Q: What does PET-OMat-S (machine-learned potential) give for ordered MgGe0.5Si0.5As2 [I-4, #82] (remark: without LO-TO splitting)?
A: The top optical phonon is 367 cm-1.

Q: What does GGA-PBEsol give for SrAg2S2 [P-3m1, #164]?
A: The lowest optical phonon at the zone centre (negative if imaginary) is 63.90 cm⁻¹.